Calculated properties

stannic oxide (space group P42/mnm), rutile-type structure
functional: DFT-PBEsol
a-axis length: 4.769 Å
unit-cell edge length c: 3.211 Å
expt.: a = 4.737, c = 3.186 Å (tetragonal)

La-doped zinc-blende Zn0.67Mg0.33O (8.33% of cation sites) with 4.17% compensating cation vacancies, stress-free, one quasi-random Zn26Mg16La4O48 cell
functional: DFT-PBEsol
remark: not checked against measurements
a-axis lattice parameter: 4.613 Å

anatase TiO2 co-doped with 1 Dy and 1 Ta on Ti sites per 16 formula units, lowest arrangement found, stress-free, space group P1, the ideal anatase cell's axes a ≤ b
functional: DFT-PBEsol
remark: not checked against measurements
cell length a: 3.802 Å
b-axis length: 3.802 Å
cell parameter along the c axis: 9.740 Å
Vf.u.: 35.20 Å3
largest deviation of α, β or γ from 90°: 0.4 degrees

ZB AlN containing 12.5% indium and 12.5% gadolinium (cation basis), stress-free, one quasi-random Al36In6Gd6N48 cell
functional: DFT-r2SCAN
remark: not checked against measurements
a-axis lattice parameter: 4.563 Å